Computed values

Compound & Symmetry & System & Method & Result \\
\hline
Fe5Si2B & I4/mcm & - & PBEsol & energy of formation -0.41 eV/atom \\
Ag16Cu8SbP7S32 & I-4 & - & r2SCANh & volume 20.3 Å³/atom \\
langasite-type catangasite & - & (10$\bar{1}$0) surface plane & r2SCAN & ionization energy 6.74 eV \\
Mo$_2$InCuO$_8$ & C2/c, monoclinic & carriers: electrons & HSE06 & least vertical distance from the electrons' band to the next, near its edge, in HSE06, up to 5 eV 0.36 eV \\
Zr6MnTe2 & P-62m & - & r2SCAN & surface energy of the lowest termination of the easiest face 0.63 J/m²; work function of the lowest termination of the easiest face 4.75 eV \\
Sr7Mg16HgO24 & Fmmm & no spin & PBE0 & volume 12.1 Å³/atom \\
Ag$_2$La & Imma, orthorhombic & neutral V$_{La}$ defect & r2SCAN & change of the net moment by a vacancy 0.00 μB \\
LaB$_2$C & R$\bar{3}$m, rhombohedral & - & r2SCAN & net moment 0.00 μB/atom \\